DFT results

## Sb4TeSe3Cl4 in P3m1, -2.4% biaxial strain in the (0001) plane
DD-RSH-CAM results
theoretical direct band gap: 1.894 eV

## Hf4Si2CN in P-3m1
r2SCAN meta-GGA results
formation energy: -1.0 eV atom⁻¹

## Fr2TeCl6 in Fm-3m, cubic, (110) biaxial strain, ε∥ = +2.4%, ε⊥ = 0
r2SCAN meta-GGA results
strong-absorption onset (α = 10 μm⁻¹): 3.225 eV
power reflection coefficient at 589 nm: 12.33 %
real part of the complex refractive index at 589 nm: 2.082
absorption index k at 589 nm: 0.000
real part of the complex refractive index at 193 nm: 0.504
absorption index k at 193 nm: 0.045

## NbMo in Cmmm, orthorhombic
r2SCAN meta-GGA results
length of lattice vector a: 3.218 Å
lattice constant b: 4.604 Å
cell length c: 4.500 Å
ρ_calc: 9.408 g/cc
average nearest-neighbor distance ⟨dNN⟩: 2.766 Å